Simulation summary

Al1 Bi2 Fe1 O6 (R3, no. 146), +3% axial strain in the [0001] direction by LDA+U → mean electron mass 3.11 m_e
Ca2In2O5 (Ima2), +0.5% biaxial strain in the (001) plane by GGA-PBE → mean electron mass 0.33 m_e